DFT results

compound; symmetry; functional; bulk modulus [GPa]
Al3Ru4Si; Pmmm; DFT-HSE06; 242
GaInLa; P3m1; DFT-PBEsol; 61
Br4CsOV; C2; DFT-PBEsol; 8
Se2Sn7Te5; C2/m; MACE-MPA-0 (machine-learned potential); 39
Cl6KLiPd; P312; PET-OMat-S (machine-learned potential); 14
YGa2AlN4; Pm; SevenNet-l3i5 (machine-learned potential); 148
SSe2Sn4Te; Cmmm; SevenNet-0 (machine-learned potential); 44
Al3As3GaSb; Pmm2; PET-MAD-S 1.6 (machine-learned potential); 63
HfNb2O8Sr; P-3m1; DFT-PBEsol; 73
Co4Ge7Sn; P-43m; SevenNet-0 (machine-learned potential); 109
FePd3Zn2; P4/mmm; DFT-PBEsol; 175
Ca2CdO6W; R3; CHGNet 0.3.0+D3(BJ) (machine-learned potential); 97
RuPdSi2; Fm-3m; MACE-MPA-0 (machine-learned potential); 222
O4SiSn; P21/c; DFT-r2SCAN; 243
GaSi2Zr; I4/mmm; PET-OMAD-S (machine-learned potential); 124
Ag2In2GeO6; C2/m; B3LYP; 96
BaAgC2; P4/mmm; SevenNet-l3i5 (machine-learned potential); 69
CuTiZr; P4/mmm; DFT-PBEsol; 126
Br4In2Se; I4/mmm; rev-vdW-DF2; 15
CN5Zr6; R32; PET-OMat-S (machine-learned potential); 207
Cl2F4Rb2Ti; C2/m; DFT-HSE06; 15
Ir6SnPb5; R32; DFT-PBEsol; 149
C2SiTa2V; I4mm; PET-MAD-S 1.6 (machine-learned potential); 203
NbVW; P4/nmm; MACE-MPA-0 (machine-learned potential); 235